HSE06 ΔSCF on r2SCAN+rVV10 geometries run on am-SiO₂ with a surface OH concentration of 4.1 per nm², Si atom (in ClH2OSi; bonded to H, O and Cl, and to O of the surface) of the adsorbed product of the step O-SiHCl2* + H2O → O-SiHCl(OH)* + HCl (earlier: SiHCl3 binds at O-H and loses Cl as HCl), areal coverage of 0.69 per square nanometer (remark: not checked against measurements; one small patch, and a learned potential made the glass; the surface is metastable, as it has a lower form; the product may have lower forms) finished: Si 2p3/2 XPS chemical shift with respect to Si bound to H and 3 Cl in gas-phase SiHCl₃ = -1.00 eV